Calculated properties

r²SCAN+rVV10 with HSE06 band edges run on Fe(100)/RuSi(100) interface, fit 2 (remark: this method failed a lab check: a barrier's change between two metals on one substrate) finished: electron barrier = 0.450 eV, hole barrier = 0.247 eV
r²SCAN+rVV10 with HSE06 band edges run on P42/mnm MgF2(100) on Fm-3m BaS(100) finished: valence offset (film less substrate) = -4.77 eV, conduction offset (film less substrate) = 1.80 eV
r²SCAN+rVV10 run on Nb(110)/Sc₂O₃(110) interface (remark: this method failed a lab check: a work of adhesion's change between two substrates) finished: work of separation = 1.71 J/m², work of adhesion (at most twice the metal's surface energy) = 1.71 J/m², contact angle = 108 degrees
r²SCAN+rVV10 run on Fm-3m Au(111) on Fm-3m K2Te(111) (remark: this method failed a lab check: work of separation) finished: work of separation = 0.582 J/m²